rock-salt AlAs (001) surface (space group Fm-3m, cubic), film thickness 7.9 Å by PET-OMAD-S (machine-learned potential) => surface energy σ 0.57 J m-2
TiIrSi2 (space group P21/m), (100) surface, 9.2 Å film by PBEsol => average nearest-neighbor distance 2.426 Å, slab thickness d between the centres of the outermost atoms 7.264 Å, shortest interatomic distance 2.350 Å
Co-Ru-Al compound CoRuAl2 (space group P4/mmm, tetragonal), (110) surface, film thickness 4.1 Å by PW91 => calculated band gap Eg 0.00 eV
C3Cd2MgN6 (010) surface (space group C2/m, monoclinic), film thickness 15.5 Å by r²SCAN+rVV10 => calculated band gap Eg 2.57 eV
Al2Ge2S5 (space group P-3m1, trigonal) by MS2 (remark: doubtful) => density of states N(E) averaged over approximately EF ± 0.2 eV 0.024 states/eV per atom
MoSTe (space group P3m1, trigonal), 2D sheet, layer count 3 by PBE+D3(BJ) => average nearest-neighbor distance 2.514 Å, distance between the outermost atomic planes 16.06 Å, average interlayer distance d 6.263 Å
Ir-Co compound Ir2Co3 (space group Immm, orthorhombic), (001) surface, film thickness 19.4 Å by PBE => calculated band gap Eg 0.00 eV
calcite-type BGaO3, point defect Si_Ga, on 1 of 8 sublattice sites by PBEsol => substitution energy 0.94 eV
Ge2N4Si (space group Imma, orthorhombic) by PBE => atomic volume 9.6 Å^3/atom
Pt2GeSi, (100) film, about 7 Å thick ({110} on the underlying tetragonal axes) by PW91 => density of states N(E) averaged over approximately EF ± 0.2 eV 0.261 states/eV per atom
titanium sulfide TiS, (11-20) surface slab, about 11 Å thick, with tellurium in place of the outermost sulfur by AM05 => electron work function 3.63 eV
ordered LaNi4Al0.5Ga0.5 (space group P-6m2, hexagonal) by PBEsol => density of states N(E) averaged over approximately EF ± 0.4 eV 0.680 states/eV per atom, VRH shear modulus G 61.21 GPa, Young's modulus (Voigt–Reuss–Hill average) 160.4 GPa, elastic stiffness constant C11 206.1 GPa, elastic stiffness constant C12 103.9 GPa, elastic stiffness constant C13 94.40 GPa
indium gallium aluminum phosphide In3Ga2AlP6 (space group P3m1, trigonal), neutral point defect Ga_In (site 3 of 3), 36-atom host supercell by PBE => mean outward displacement of first-shell atoms from the defect site -0.139 Å, largest displacement magnitude among host-lattice atoms 0.173 Å
Ni-Fe compound NiFe (space group R-3m, rhombohedral), (11-20) surface, film thickness 3.8 Å by EAM (force field) => surface energy σ 1.87 J m-2
CsCl-type AuMg (110) surface, film thickness 11.5 Å by PBE => density of states N(E) averaged over approximately EF ± 0.2 eV 0.348 states/eV per atom
alpha-O2Te (001) surface (space group P41212, tetragonal), film thickness 5.6 Å by PBEsol => surface energy σ 0.97 J m-2